DFT results

Calculations on Ir8Pd (#139) with BEEF-vdW yield a density of states within about 0.2 eV of the Fermi energy of 1.091 states/eV per atom.
With HISS, we obtain for the (10-11) surface of YSi2 (P6/mmm) (10.4 Å film) a density of states within about 0.2 eV of the Fermi energy of 0.353 states/eV per atom.
With optPBE-vdW, we obtain for a (0001) film of Fe7Ni2 (about 7 Å thick ({111} on the underlying cubic axes), with Co for the outermost Fe) a density of states within about 0.2 eV of the Fermi energy of 1.066 states/eV per atom, a spin polarization P close to the Fermi level of -72.40 % and a max. atomic spin moment m_s of 2.697 μ_B.
Calculations on the (110) surface of Pt2Pd (I4/mmm) (3.9 Å film) with hybrid DFT (HSE06) (remark: doubtful) yield a density of states within about 0.2 eV of the Fermi energy of 1.120 states/eV per atom.
With DFT (r2SCAN), we obtain for a (001)-oriented surface of Ta3Ga2N (#213) (5.2 Å thick film) a density of states within about 0.2 eV of the Fermi energy of 0.569 states/eV per atom.
With r2SCAN+SOC, we obtain for a (001)-oriented surface of Au2Pd3Sn2 (#12) (13.0 Å thick film) a density of states within about 0.2 eV of the Fermi energy of 0.366 states/eV per atom.
With DFT (LDA), we obtain for a (11-20)-oriented surface of BaNi3 (#166) (10.2 Å thick film) a density of states within about 0.2 eV of the Fermi energy of 1.397 states/eV per atom.
Calculations on a (001)-oriented surface of Ti4Mo3 (#12) (10.4 Å thick film) with DFT (LDA) yield a density of states within about 0.2 eV of the Fermi energy of 1.173 states/eV per atom.
Calculations on a (110)-oriented surface of Zr2CoGe (#11) (9.0 Å thick film) with DFT-PBEsol yield a density of states within about 0.2 eV of the Fermi energy of 0.968 states/eV per atom.
With DFT (r2SCAN), we obtain for a slab cut parallel to the (101) plane of W2Mo (parent-cubic {310} orientation, with a thickness of about 12 Å) a density of states within about 0.2 eV of the Fermi energy of 0.705 states/eV per atom.
With hybrid DFT (HSE06), we obtain for the (110) surface of Sr3NiAg (C2/m) (12.0 Å film) a density of states within about 0.2 eV of the Fermi energy of 0.628 states/eV per atom.
Calculations on a slab cut parallel to the (101) plane of Ta2Al (about 10 Å thick, with cobalt in place of the outermost aluminum) with v2-sregTM yield a density of states within about 0.2 eV of the Fermi energy of 0.948 states/eV per atom.
Calculations on the (100) surface of Ga2SbS4 (I4/m) (10.8 Å film) with DFT-PBEsol yield a density of states within about 0.2 eV of the Fermi energy of 0.603 states/eV per atom.
With r2SCAN+rVV10, we obtain for a (001)-oriented surface of Co3Ni (#59) (12.8 Å thick film) a density of states within about 0.2 eV of the Fermi energy of 0.678 states/eV per atom, a spin polarization P close to the Fermi level of -66.01 % and a max. atomic spin moment m_s of 2.035 μ_B.
With r2SCAN-L, we obtain for the (110) surface of Ti2MnIn (P4/mmm) (8.5 Å film) a density of states within about 0.2 eV of the Fermi energy of 0.714 states/eV per atom.
With DFT (r2SCAN), we obtain for a slab cut parallel to the (100) plane of NbPd (slab thickness of about 9 Å, indexed in the ordered cell, Nb atoms nearest the surface replaced with Ta) a density of states within about 0.2 eV of the Fermi energy of 0.913 states/eV per atom.
Calculations on CaLa4N4 (#87) with DFT-PBEsol yield a density of states within about 0.2 eV of the Fermi energy of 0.574 states/eV per atom.
Calculations on the (110) surface of CoPt2Ge4 (C2/m) (9.5 Å film) with vdW-DF3-opt2 yield a density of states within about 0.2 eV of the Fermi energy of 0.431 states/eV per atom.
With DFT (LDA), we obtain for the (110) surface of TaPd (P4/nmm) (11.6 Å film) a density of states within about 0.2 eV of the Fermi energy of 0.784 states/eV per atom.
Calculations on a (100)-oriented surface of Pd4Ag3Ga (#139) (10.4 Å thick film) with hybrid DFT (HSE06) yield a density of states within about 0.2 eV of the Fermi energy of 0.197 states/eV per atom.
With hybrid DFT (HSE06), we obtain for a (001)-oriented surface of ZrIn2 (#141) (20.3 Å thick film) a density of states within about 0.2 eV of the Fermi energy of 0.304 states/eV per atom.
With mBEEF, we obtain for a (110)-oriented surface of TiCoNiCu (#99) (4.2 Å thick film) a density of states within about 0.2 eV of the Fermi energy of 0.662 states/eV per atom and a spin polarization P close to the Fermi level of -19.26 %.
Calculations on a slab cut parallel to the (11-20) plane of Pt2Al3 (about 8 Å thick, with germanium in place of the outermost aluminum) with DFT (r2SCAN) yield a density of states within about 0.2 eV of the Fermi energy of 0.325 states/eV per atom.
Calculations on a (110)-oriented surface of Sc3Zr (#123) (6.8 Å thick film) with HSEsol yield a density of states within about 0.2 eV of the Fermi energy of 1.298 states/eV per atom.
With HSE12s, we obtain for a (001)-oriented surface of Ba2Sr8Mg (#12) (8.7 Å thick film) a density of states within about 0.2 eV of the Fermi energy of 1.295 states/eV per atom.
With hybrid DFT (HSE06), we obtain for a (11-20)-oriented surface of Zr3C (#166) (9.7 Å thick film) a density of states within about 0.2 eV of the Fermi energy of 0.864 states/eV per atom.
With DFT (r2SCAN), we obtain for MgSc3Zn (#63) a density of states within about 0.2 eV of the Fermi energy of 0.946 states/eV per atom.
With HSE12s+SOC, we obtain for a (100)-oriented surface of Ca3Ag2 (#127) (12.0 Å thick film) a density of states within about 0.2 eV of the Fermi energy of 0.585 states/eV per atom.
With DFT-PBEsol, we obtain for a (001)-oriented surface of AuSnSb (#61) (13.1 Å thick film) a density of states within about 0.2 eV of the Fermi energy of 0.306 states/eV per atom.
Calculations on the (110) surface of Cs2TaBr6 (Fm-3m) (7.5 Å film) with DFT-PBEsol yield a density of states within about 0.2 eV of the Fermi energy of 1.188 states/eV per atom.
Calculations on a (100)-oriented surface of HfRuPdGa (#119) (8.4 Å thick film) with HSEsol yield a density of states within about 0.2 eV of the Fermi energy of 0.390 states/eV per atom.
With DFT (r2SCAN), we obtain for a (110)-oriented surface of Ag9Cu (#47) (9.3 Å thick film) (remark: doubtful) a density of states within about 0.2 eV of the Fermi energy of 0.398 states/eV per atom.